DFT results

| crystal | case | method | remark | result |
|---|---|---|---|---|
| nitrided SiO2 on Si0.75Ge0.25(110) strained to Si | model's 19 Si atoms bonded to four O in the amorphous SiO2 in a stack | PBEsol on HSE06 geometries | atoms' shifts narrowly missed their lab check; one small model of the interface; the frozen core made Si's shifts 12% too large in test molecules; includes this model's interface dipole | average initial-state binding-energy shift ΔEB of the Si 2p level from its mean in the interior of the Si₀.₇₅Ge₀.₂₅ 1.31 eV; minimum initial-state ΔBE(Si 2p) vs. mean line in the Si₀.₇₅Ge₀.₂₅ interior 0.98 eV; highest initial-state Si 2p core-level shift with respect to the mean in the Si₀.₇₅Ge₀.₂₅ interior 1.67 eV |
| HfO2/SiO2 on Si(110) | model's 72 Si atoms bonded to four Si in the Si in a stack | PBEsol on HSE06 geometries | atoms' shifts narrowly missed their lab check; one small model of the interface; the frozen core made Si's shifts 12% too large in test molecules | mean initial-state Si 2p binding energy shift relative to the average in the Si interior -0.02 eV; initial-state Si 2p XPS shift (minimum, referenced to the average peak position inside the Si) -0.27 eV; highest Si 2p core-level binding-energy shift without final-state effects, measured from the mean line inside the silicon 0.24 eV |